Ag₄Au₄Sn [I4/mmm, tetragonal] by r2SCAN+rVV10, from the Fermi surface → average plasma frequency ωp 7.03 eV
strontium manganese trioxide (SrMnO₃) [Pm3̄m, cubic] by r²SCAN → rigidity modulus 127 GPa, modulus of elasticity in tension 313 GPa
InSiTe₃ [P3̄1m, trigonal] by phonons at Γ and the response to a field (r2SCAN+rVV10) → static dielectric constant used in AMSET 17.3, polar phonon effective energy ħω_eff 17 meV
InPSeZn [R3m, rhombohedral] by r²SCAN → atomic volume 24.4 Å3/atom
AlO₅Ti₂ [C2/m, monoclinic] by HSE06 → atomic volume 10.8 Å3/atom
gallium monosulfide (GaS) [R3m, rhombohedral], temperature: 300, mass of: S, mass: 79.0 by Boltzmann equation in r2SCAN+D4, with S's mass set to 79 → share of κ_lat due to interband phonon tunnelling at 300 K (r2SCAN, Boltzmann equation, mass substitution on one element) 0.12 %, r2SCAN BTE 4ph share of heat-carrying phonon scattering at T = 300 K with mass substitution on one element 10.0 %, Λ50 at 300 K (phonon BTE, r2SCAN, mass of one element changed) 111.0 nm, BTE-calculated LTC along the a axis at 300 K using r2SCAN with one element assigned a different mass 35.53 W/(m·K), b-direction κph at 300 K from the Peierls–Boltzmann equation at the r²SCAN level, with one element assigned a different atomic mass 35.53 W/(m·K), c-axis lattice thermal conductivity at 300 K from the Boltzmann transport equation in r2SCAN with the atomic mass of one element altered 1.87 W/(m·K)
CdO₄Sr₃ [Cmmm, orthorhombic] by r²SCAN → bulk modulus B0 102 GPa
IrPr₂RuSi₂ [P4̄m2, tetragonal] by Meep, on r2SCAN → wire-grid polarizer extinction ratio at 365 nm 26.1 dB, wire-grid transmission for the passed polarisation at 365 nm 65 %
GaMg₃N [Pm3̄m, cubic] by r²SCAN → rigidity modulus 59 GPa, modulus of elasticity in tension 143 GPa
OSc₆Sn₂ [Fm3̄m, cubic] by r²SCAN → mean interband contribution to Im ε between 800 and 2500 nm 32.2, average 700–1350 nm optical absorption per particle volume for a small spherical nanoparticle in water 9.7 μm² per μm³, average 400–700 nm optical absorption per particle volume for a small spherical nanoparticle in water 16.8 μm² per μm³
HfSc (101̄1) surface [P6̄m2, hexagonal] by r²SCAN → surface energy γ 1.62 J m-2
bismuth sesquioxide (Bi₂O₃) [P4̄2₁c, tetragonal] by HSE06 → formation energy from the elements -1.10 eV atom⁻¹; vs observed: Bi2O3 (P21/c): formation enthalpy = -573.9 kJ/mol
RbAu3Ga2 [Pnma], (101) surface by r²SCAN → work function 2.94 eV
V3MoO6 [R3], (01-12) surface by r2SCAN+rVV10 → surface energy γ 1.66 J m-2
Ir₂Sc₃ [P3̄m1, trigonal] by r2SCAN+rVV10 → formation energy from the elements -0.89 eV atom⁻¹
Ag₂In₂S₃Se [C2, monoclinic] by rev-vdW-DF2 → magnetic moment per atom 0.00 μB/atom
La₂O₂Si [I4/mmm, tetragonal] by r2SCAN+rVV10 → bulk modulus B0 61 GPa
In₄MgNi (021) surface [Cmcm, orthorhombic], spin-restricted by r2SCAN+rVV10 → surface energy γ 0.84 J m-2
BiO₄Sc [P2/c, monoclinic] by DD-r2SCANH with spin-orbit coupling → bandgap difference (lowest direct − fundamental, DD-r2SCANH) 0.03 eV
F₆GePd [R3̄, rhombohedral] by HSE06 → calculated smallest direct band-gap energy Eg,dir 4.36 eV, calculated fundamental gap including spin–orbit effects 4.23 eV
Cu₂Ga₂S₃Se [C2, monoclinic] by r²SCAN → r2SCAN-BTE phonon thermal conductivity at 300 K, maximised over all directions 9.87 W/(m·K)
NbPt₃Ta₂ [Pmma, orthorhombic] by r2SCAN, with independent particles → optical constant k of the film at 365 nm 2.57, film n at 365 nm 2.66
niobium hemicarbide (Nb₂C) [P3̄m1, trigonal] by r²SCAN → ρ 7.75 g/cm3, energy above the convex hull of competing phases 11 meV atom⁻¹, crystal binding energy relative to isolated atoms 7.39 eV atom⁻¹, DOS at the Fermi level 0.28 per eV per atom; vs observed: density = 7.85 g/cm³ (Mo2C type, x-ray); Nb2C (hexagonal, P63/mmc): cohesive energy = 8.1 eV per atom (atomization energy from thermochemical data at 298 K)
OTi₃ [R3̄c, rhombohedral], spin-restricted by r²SCAN → rigidity modulus 66.4 GPa, modulus of elasticity in tension 176 GPa